Computed values

HSE06 ΔSCF on r2SCAN+rVV10 geometries predicts that a surface Hf atom (bonded to 3 O and 4 F, and to O of the adsorbate; 2.2 Å below the adsorbate-free surface's top heavy atom) beside intact adsorbed Mo(CO)6 on fluorinated monoclinic HfO₂(1̄11) surface (18.3 F/nm²) (coverage 0.76 per nm²) (remark: its lab check passed, but had no case like this; the surface is metastable, as it has a lower form; its calibration, in a metal, may not carry over; a bond of the surface opens; less sure, as electrons probably drifted into a level that the hole pulls down; less sure for a transition metal in a compound) has a Hf 4f7/2 core-electron binding energy (CEBE) from the adsorbate-free substrate's vacuum level on a scale anchored to one measured line of 24.90 eV.
PBEsol ΔSCF on r2SCAN+rVV10 geometries predicts that a Hf atom (in C9H24HfN3; bonded to 3 N, and to O of the surface) of the adsorbed product of the step O-H* + Hf(NEtMe)4 → O-Hf(NEtMe)3* + HNEtMe on amorphous SiO2 with 4.1 OH per nm² (coverage 0.69 per nm²) (remark: its lab check passed, but had no case like this; one small patch, and a learned potential made the glass; the surface is metastable, as it has a lower form; its calibration, in a metal, may not carry over; the product may have lower forms; less sure for a transition metal in a compound) has a Hf 4f7/2 core-electron binding energy (CEBE) from the adsorbate-free substrate's vacuum level on a scale anchored to one measured line of 20.87 eV.
HSE06 ΔSCF on r2SCAN+rVV10 geometries gives a Hf atom (bonded to 4 Cl, and to 3 O of the surface) of intact adsorbed HfCl4 on bare (0001) surface of α-Al₂O₃ (coverage 0.73 per nm²) (remark: its lab check passed, but had no case like this; its calibration, in a metal, may not carry over; at best metastable, as a reacted form is lower; less sure for a transition metal in a compound) a Hf 4f7/2 core-electron binding energy (CEBE) from the adsorbate-free substrate's vacuum level on a scale anchored to one measured line of 22.85 eV.
HSE06 ΔSCF on r2SCAN+rVV10 geometries predicts that a Hf atom (in F5H5HfN3W; bonded to 3 N and F, and to 3 N of the surface) of the adsorbed product of the step Hf-N-H* + WF6 → Hf-N-WF5* + HF (earlier: HfCl4 binds at N-H and loses Cl as HCl, then NH3 replaces the grafted group's Cl with NH2, releasing HCl (three times)) on β-Si₃N₄(0001) slab terminated by 6.0 NH₂ and 6.0 NH per square nanometer of surface (coverage 0.67 per nm²) (remark: its lab check passed, but had no case like this; its calibration, in a metal, may not carry over; the product may have lower forms; less sure for a transition metal in a compound) has a Hf 4f7/2 core-electron binding energy (CEBE) from the adsorbate-free substrate's vacuum level on a scale anchored to one measured line of 19.85 eV.